Computed values

1. glassy Sc2O3, reaction Sc-O + H2O → Sc-OH + H-O of one molecule with one Sc-O bond, one typical site with d(Sc–O) = 2.14 Å, CN(attacked Sc) = 6 O, CN(leaving O) = 4 Sc, ∠Sc–O–Sc = 97°, 98° and 118° to this bond: r2SCAN+rVV10 (remark: this method missed its lab check on reaction energies; a learned potential made the glass; other bonds change too; the search is unsure in glasses with a metal; the attacked bond doesn't fully break) free energy of reaction (each gas at 1 bar, 25 °C) 2.02 eV, free energy of reaction (each gas at 1 bar, 400 °C) 2.67 eV, free energy of reaction (each gas at 1 bar, 900 °C) 3.50 eV
2. Ca-substituted perovskite SrTiO3 (5 Ca on Sr sites per 8 formula units), one quasi-random cell, stress-free, space group Pm, pseudocubic axes a ≤ b ≤ c, single domain at 0 K and fixed strain: LDA (remark: the same calculation in r2SCAN+rVV10 missed its lab check; the perovskite cell's tilts and polarity may come from its cation order; the cell is polar, so this may be a frozen ferroelectric's response; omits the quantum motion that keeps real SrTiO3 non-polar) lowest principal static permittivity 140, middle principal static permittivity 189, highest principal static permittivity 211
3. InGaZnO4 (indium gallium zinc oxide) in #10, point defect Va(O), ordered-cation model, ground-state structure for each q: r2SCAN (remark: its two charges lie on unlike sites or axes; not checked against measurements) transition level above valence band (+2/0) 1.51 eV, pressure coefficient of the transition level's height above the valence band (+2/0) -40 meV/GPa, pressure coefficient of the transition level's depth below the conduction band (+2/0) 60 meV/GPa
4. the reaction SiCl3N(CH3)2* → SiCl2N(CH3)2* + Cl* on Si-terminated IrSi(011) (axes b < a < c): r2SCAN+rVV10//rev-vdW-DF2 (remark: not checked against measurements) reaction energy (each species adsorbed separately) -2.12 eV
5. β-trisilicon tetranitride, Si(N)–Va(N) center, first N site 3-coordinate by Si, mean 1.73 Å, second N site 3-coordinate by Si, mean 1.74 Å, spin-only moments 0 μB (charge +2) and 1 μB (charge +1), charge +2 in a higher-lying local minimum: HISS (remark: from an extrapolated curve; such barriers missed their lab check, and real ones can be far lower) classical capture barrier from the configuration-coordinate curves (electron capture at charge +2) 2.49 eV
6. native oxide of molybdenum, modeled as amorphous MoO3 with 4.1 OH per nm², tricarbonyl(trimethylenemethane)ruthenium adsorbed on a full inhibitor layer of acetic acid (bound by AcOH + OH* → C2H3O2* + H2O; 4.1 per nm²), less one molecule per cell,, slab cell with a surface area of 1.46 nm²: optB88-vdW//r2SCAN+rVV10 (remark: not checked against measurements; a structure isn't fully relaxed; one patch of a glass that a learned potential made; the reference layer relaxed to a lower form) molecular adsorption energy (negative if bound) -0.71 eV
7. gaseous CF3I: PBE0-D3(BJ) dipole moment 0.75 D, HOMO energy -8.29 eV, computed HOMO-LUMO gap 6.42 eV, zero-point energy 36.9 kJ/mol, standard entropy at 298 K 307 J/(mol K), harmonic wavenumber of the strongest infrared band 1081 cm-1
8. W(110) with one in four surface atoms substituted by Mn: r2SCAN+rVV10 (remark: the added element's arrangement is assumed) work function 4.88 eV
9. ordered In0.125Al0.875N in #8, point defect Ni(i), alloy with ordered site occupancies: r2SCAN with HSE06 band edges (remark: a lower state may be missing) zero phonon line (electron capture at charge +2) 2.61 eV, relaxation energy (electron capture at charge +2) 1.09 eV, mean phonon energy (electron capture at charge +2) 57 meV, classical barrier to nonradiative capture (electron capture at charge +2) 0.52 eV, emission width at 300 K (electron capture at charge +2) 0.66 eV
10. the reaction Ru(acac)3* → Ru(CH3C(O)CC(CH3)O)(acac)2* + H* on Al-terminated RuAl(100) precovered with 1.2 acac per nm², 1.61 nm² cell, acac: acetylacetonate: harmonic transition-state theory on r2SCAN+rVV10//rev-vdW-DF2 (remark: the same calculation in rev-vdW-DF2 missed its lab check on clean surfaces' barriers; the barrier may be too high, as the path starts above the reactants' lowest state; any barrier to entering the layer is left out; may be too fast, as any rise to the separated fragments isn't counted) log10 of the reaction probability per collision from the gas (300 °C, if the layer doesn't block it) 0.0
11. a-HfO2 with an OH site density of 6.7 sites/nm², reaction O-H* + HfCp2Me2 → O-Hf(C5H5)2Me* + CH4 (HfCp2Me2 = bis(cyclopentadienyl)dimethylhafnium) at a full inhibitor layer of (dimethylamino)trimethylsilane (bound by SiMe3(NMe2) + H* → SiC3H9* + C2H7N; 2.5 per nm²), 10 Pa gas pressure, 1.19 nm² cell: transition-state theory on r2SCAN+rVV10 (remark: not checked against measurements; one patch of a glass that a learned potential made; with estimated vibrations) log10 of the rate constant of desorption of the gaseous product in s⁻¹ (250 °C) 12.5, log10 of the reaction probability per collision (250 °C) -20.5
12. intermediate minimum on the reaction profile for Ge–Si scission by OH⁻ in the water-solvated SiGe model cluster Ge(OH)2F-SiH3, 3 further explicit waters, etchant at 1 mol/L, associative path; at this point: adduct: ωB97M-V/SMD//B3LYP-D4 Ge-Si Wiberg bond order (bond to the leaving group) 0.91, intrinsic atomic orbital charge on the central Ge 1.32 e, intrinsic atomic orbital charge on the leaving Si 0.41 e
13. GeBr + I⁺ + 2e⁻ channel in the electron ionization of gas-phase GeBrI: ωB97M-V//ωB97X-D3(BJ) (remark: not checked against measurements) thermochemical threshold energy at 0 K 12.94 eV
14. single gas-phase pair of neutral Si and Kr atoms, lowest-energy spin-unrestricted solution found: scalar-relativistic ωB97M-V (remark: unlike r2SCAN's) net number of unpaired spins (0.6 Å apart) 2, net number of unpaired spins (0.7 Å apart) 2
15. elementary step SiF3CH3* + * → CH3* + SiF3* on Ru(0001): r2SCAN+rVV10//rev-vdW-DF2 (remark: the same calculation in rev-vdW-DF2 missed its lab check) activation barrier from the adsorbed reactant 0.56 eV, energy of the transition state relative to the gas-phase reactant 0.12 eV
16. gaseous SeHI, name: hydridoiodoselenium: binary-encounter-Bethe (BEB) theory on Hartree-Fock orbitals with an ωB97M-V threshold (remark: not checked against measurements) total electron-impact ionization cross section at 70 eV 9.73 Å², total electron-impact ionization cross section at 100 eV 8.88 Å², total electron-impact ionization cross section at 200 eV 6.42 Å², total electron-impact ionization cross section at 500 eV 3.51 Å², total electron-impact ionization cross section at 1000 eV 2.06 Å²